Calculated properties

bare Ge(100), with buckled dimers (p(2×2)), N atom (bonded to N and C, and to Ge of the surface) of intact adsorbed benzotriazole, coverage 0.78 per nm² by r2SCAN ΔSCF on r2SCAN+rVV10 geometries (remark: not checked against measurements) → initial-state part of the N 1s shift (relative to N bonded to N and C in gaseous benzotriazole) 2.82 eV